Calculated properties

Crystal; System; Functional; Remark; Molecular adsorption energy (negative if bound) [eV]
amorphous SiO2 with 4.1 OH per nm²; "triisobutylaluminium adsorbed on a full inhibitor layer of (dimethylamino)trimethylsilane (bound by SiMe3(NMe2) + H* → SiC3H9* + C2H7N; 2.8 per nm²), 1.45 nm² cell"; rev-vdW-DF2//r2SCAN+rVV10; "not checked against measurements; one patch of a glass that a learned potential made; the slab has a lower form"; -0.66